First-principles data

Cd(IO3)F (P212121)
functional: DFT-HSE06
remark: without LO-TO splitting
top zone-centre optical mode: 837 1/cm

Ca4LuO(BO3)3 (Cm, No. 8)
functional: DFT-r2SCAN
remark: without LO-TO splitting
top zone-centre optical mode: 1367 1/cm